Formula; Symmetry; Case; Method; Remark; Result
La3CoBi; I4/mcm; -; MACE-MPA-0 (machine-learned potential); doubtful; lowest q = 0 optical phonon frequency ν_opt (minus sign if imaginary) 49.59 1/cm
MgCdS2; R3m, #160; (11-20) surface, 10.2 Å film; HSE; -; "mean nearest-neighbor separation 2.440 Å; height difference between the highest and lowest nuclei in the film 8.630 Å; shortest interatomic distance 2.352 Å"
Zn2Ti3O8; C2/m, #12; neutral Li interstitial defect (Li_i), 26-atom cell; r²SCAN; doubtful; total spin magnetic moment of the cell 1 μ_B
SrZrSe3; Pnma; -; vdW-DF-cx; doubtful: it includes the strain energy of another functional's geometry; ΔHf -1.78 eV per atom
Ni2GeO4; Fd-3m, #227; substitutional P on the O site (PO), 1 in 32; PBEsol+DMFT; -; "maximum PM-phase persistent d-shell moment 1.880 μ_B; largest instantaneous d-shell magnetic moment 1.913 μ_B"
Ru4RhNi; P3m1, #156; (11-20) surface, 6.7 Å film; r²SCAN; -; "mean nearest-neighbor separation 2.508 Å; height difference between the highest and lowest nuclei in the film 5.254 Å; shortest interatomic distance 2.356 Å"
CaAg2GaS4; I-42m, #121; substitutional O on the S site (OS), 1 in 16; r²SCAN; -; "length of lattice vector a 6.819 Å; c lattice constant 7.045 Å; mean distance between the dopant and its 3 nearest neighbours 2.159 Å; change in average atomic volume -2.079 %"
La2NiRuO6; P21/c, #14; (010) surface, 8.5 Å film; HISS; -; maximum atom-resolved spin moment 1.757 μ_B